Simulation summary

1. Gd₂MoO₆ (C2/c): DFT (r2SCAN) c-axis hole mass mh,c 0.94 m₀
2. BPN3H9 (P21/c): r2SCAN+rVV10 shifted to the HSE06 gap zero-frequency electronic refractive index 1.62, electronic dielectric constant 2.62, optical constant n at 589 nm 1.64, birefringence Δn at long wavelengths 0.050, birefringence at 589 nm 0.053, νd 51
3. Ag₂AuSbTe₄ (P2/m): r2SCAN+rVV10 average partial charge on silver by Bader partitioning 0.15 e, average partial charge on gold by Bader partitioning -0.19 e, average partial charge on antimony by Bader partitioning 0.58 e, average partial charge on tellurium by Bader partitioning -0.17 e
4. Ca₂MnNb₂O₈ (C2/c): r2SCAN+U VB1–VB2 splitting in the spin channel of the VBM 0.00 eV